α-Al<sub>2</sub>O<sub>3</sub>(0001) hydroxylated to 15.3 bridging OH/nm², reaction O-H* + Si(NMe2)4 → O-Si(NMe2)3* + HNMe2 (first ligand exchange), 1.37 nm² supercell; r²SCAN+rVV10 (remark: charges from the smooth valence density); Bader charge of the reacting O atom at the transition state: -1.58 e; Bader charge of the reacting H atom at the transition state: 0.57 e; Bader charge of the reacting Si atom at the transition state: 3.04 e; Bader charge of the reacting N atom at the transition state: -1.40 e
amorphous ternary oxide containing indium and zinc in a mole ratio of 5 to 1, O atom (bonded to 4 In; 2.63 Å from the defect) at an O vacancy holding two H (charge 0; as two H on metals; the missing O was bonded to 3 In; nearest metals In at 1.8 Å, In at 2.2 Å, In at 2.3 Å, In at 3.1 Å and In at 3.3 Å); LAK on r²SCAN geometries (remark: such values missed their lab check; a learned potential made the glass; includes a lasting rearrangement of the glass); quadrupole coupling C_Q of ¹⁷O: 1.88 MHz
low quartz (SiO<sub>2</sub>), V<sub>O</sub>–Ge<sub>Si</sub> pair, total magnetic moment 1 μB for q = +1 and 0 μB for q = 0, metastable configuration at q = 0; HSE06 (remark: one charge is never the lowest (negative U); such values missed their lab check); emission width at 0 K (electron capture at charge +1): 0.66 eV; emission width at 0 K (hole capture at charge 0): 0.62 eV
hydroxylated wurtzite ZnO(0001), with 5.6 bridging OH per nm², F atom (bonded to Zn of the surface; accepting an H bond from O) of reacted NF3 (split into NO (with O from the slab, on O) and 3 × F (on Zn)), coverage 0.92 per nm²; PBEsol ΔSCF on r²SCAN+rVV10 geometries (remark: not checked against measurements; the slab has an unscreened polarization field; other products may be lower); core-level F 1s binding-energy shift (relative to F bonded to N in gaseous NF3): -7.79 eV
amorphous In-Ga-Zn oxide (In:Ga:Zn = 4:2:3), O atom (bonded to 3 In and 1 Zn; 3.39 Å from the defect) at an O vacancy with one H 3.5 Å away (charge -1; as H on metal; the missing O was bonded to 3 In and 1 Zn; the metals nearest to the vacant site are In at 1.9 Å, In at 2.2 Å, In at 2.2 Å, In at 2.4 Å and Zn at 2.9 Å); r2SCAN (remark: not checked against measurements; a learned potential made the glass; it may ionize in a larger cell; metals trap two of the electrons, and in HSE06 such forms are almost never as stable as charge +1; without the cell's charged background, about 0.2 eV higher per unit of positive charge; with the core hole its sign may differ); initial-state O 1s binding-energy shift (relative to its element's mean in the defect-free film): 0.23 eV; initial-state O 1s binding-energy shift (relative to the same atom without the defect): 0.15 eV
O-vacancy defect in an a-In-Mg-O film composition of In:Mg = 5:1 (atomic), mean of 8 O sites each with 4 In nearest neighbours, E<sub>F</sub> = E<sub>CBM</sub>, ½O<sub>2</sub> reference; HSE06 (remark: a learned potential made the glass; not checked against measurements); formation energy (charge +2): 1.90 eV
TaCl<sub>5</sub> on Al<sub>3</sub>Ta(110) with Al termination and an H precoverage of 17.2 per nm², surface cell area 1.4 nm²; rev-vdW-DF2 (remark: the surface itself rearranges; it may split as it lands; the search may have missed a lower arrangement of the layer; may include a further rebuilding of the surface); net Bader charge on the adsorbate: -0.40 e; work function change on adsorption: 0.25 eV; highest harmonic wavenumber of the adsorbate: 376 cm-1
transformation of H<sub>2</sub>O<sub>2</sub> plus Zn(OH)(SeH)(H<sub>2</sub>O)<sub>2</sub> into H<sub>2</sub>O plus Zn(OH)(OSeH)(H<sub>2</sub>O)<sub>2</sub> under aqueous conditions, 1 M undissociated species in pure water, implicit solvent only; ωB97M-V/SMD//B3LYP-D4 (remark: checked against only a few measurements); Gibbs energy of reaction at 25 °C: -152.0 kJ/mol; electronic energy of reaction: -166.7 kJ/mol